DFT results

intermetallic Ni2Al3 (space group No. 164)
functional: RPBE + defect scattering theory
remark: not checked against measurements
dilute-limit defect resistivity per 1 at.% Ni excess, compensated by interstitial Ni (Ni_i): 13.5 μΩ·cm
Δρ0 per at.% excess Al, Al_Ni antisite-compensated, dilute limit: 6.55 μΩ·cm